Calculated properties

amorphous InGaZnO4 of low density (5.53 g/cm³), O atom (bonded to 1 In, 1 Ga and 1 Zn; 2.91 Å from the defect) at an O vacancy (charge 0; the missing O was bonded to 2 Ga and 2 Zn; nearest metals Ga at 1.2 Å, Zn at 1.8 Å, Zn at 1.9 Å, Ga at 2.6 Å and Ga at 2.9 Å)
functional: HSE06 on r2SCAN geometries
remark: such values missed their lab check; a learned potential made the glass
electric quadrupole coupling constant C_Q of the O-17 nucleus: 4.50 MHz